First-principles data

With r2SCAN meta-GGA, we obtain for an In atom (bonded to 6 O; to 5 O without the defect; 3.29 Å from the defect) at an O vacancy (charge +2; the missing O was bonded to 2 In and 1 Zn; nearest metals Zn at 1.9 Å, In at 1.9 Å, In at 2.3 Å, In at 3.1 Å and In at 3.2 Å) in amorphous In-Ga-Zn-O (In:Ga:Zn = 4:1:1) (remark: not checked against measurements; a learned potential made the glass; without the cell's charged background, about 0.2 eV higher per unit of positive charge; with the core hole its sign may differ) an In 1s binding energy shift in the initial-state approximation, relative to the In mean in the pristine film of 0.50 eV and an initial-state ΔBE(In 1s) vs. the same atom without the defect of 0.05 eV.